Computed values

Q: What does r²SCAN give for Hf3Zr6N (Cmc21)?
A: The shear modulus is 60 GPa and the elastic modulus is 151 GPa.

Task: estimate the r²SCAN result for ThAlGe (Cmcm).
Answer: shear modulus 55 GPa and elastic modulus 137 GPa

Task: estimate the r²SCAN result for Ti3GaO (Cmcm).
Answer: shear modulus 82 GPa and elastic modulus 211 GPa

Q: What does r²SCAN give for LaPtGa (Pnma)?
A: The shear modulus is 26 GPa and the elastic modulus is 72 GPa.

Q: What does r²SCAN+rVV10 give for Sc2CO (R-3m)?
A: The shear modulus is 131 GPa and the elastic modulus is 315 GPa.

Task: estimate the r²SCAN result for Sn3SiO5 (Cc).
Answer: shear modulus 24 GPa and elastic modulus 57 GPa

Q: What does r²SCAN give for Mg8In7RuF40 (C2)?
A: The shear modulus is 40 GPa and the elastic modulus is 105 GPa.

Task: estimate the PBEsol result for V2IrB2 (Pnnm).
Answer: shear modulus 153 GPa and elastic modulus 393 GPa

Task: estimate the r²SCAN result for Sc4Pt3Zn (R-3m).
Answer: shear modulus 32 GPa and elastic modulus 88 GPa

Task: estimate the r²SCAN result for Zr6C3O2 (C2/m).
Answer: shear modulus 117 GPa and elastic modulus 291 GPa

Q: What does r²SCAN+rVV10 give for Rb4SnO3 (Pbca)?
A: The shear modulus is 13 GPa and the elastic modulus is 33 GPa.

Q: What does PBEsol give for YGa (Cmcm)?
A: The shear modulus is 45 GPa and the elastic modulus is 113 GPa.

Q: What does r²SCAN give for Ba4InTaO8 (Cmmm)?
A: The shear modulus is 53 GPa and the elastic modulus is 137 GPa.

Task: estimate the r²SCAN+U result for La4MgMo2O12 (P-1).
Answer: shear modulus 73 GPa and elastic modulus 186 GPa

Q: What does r²SCAN+rVV10 give for ordered Cd0.2Zn0.8Te (I-4)?
A: The shear modulus is 22 GPa and the elastic modulus is 58 GPa.

Q: What does r²SCAN give for Sc2AsS (P63/mmc)?
A: The shear modulus is 67 GPa and the elastic modulus is 163 GPa.

Task: estimate the r²SCAN result for Co4Al3Sn (R-3m).
Answer: shear modulus 103 GPa and elastic modulus 258 GPa

Task: estimate the r²SCAN result for Fe7Ni5 (Cmmm).
Answer: shear modulus 64 GPa and elastic modulus 171 GPa

Task: estimate the r²SCAN result for HfRu3Ga2 (P-3m1).
Answer: shear modulus 102 GPa and elastic modulus 265 GPa

Q: What does r²SCAN+U give for Mn7F16 (C2/m)?
A: The shear modulus is 22 GPa and the elastic modulus is 59 GPa.

Q: What does r²SCAN give for Fe31Pd32Sb (I4/mmm)?
A: The shear modulus is 72 GPa and the elastic modulus is 190 GPa.

Q: What does r²SCAN+rVV10 give for NiAs-type RhBi?
A: The shear modulus is 48 GPa and the elastic modulus is 130 GPa.

Q: What does r²SCAN+rVV10 give for LiYGe (P-62m)?
A: The shear modulus is 52 GPa and the elastic modulus is 124 GPa.

Q: What does r²SCAN+rVV10 give for C2H4O2SeS (Pc)?
A: The shear modulus is 9 GPa and the elastic modulus is 22 GPa.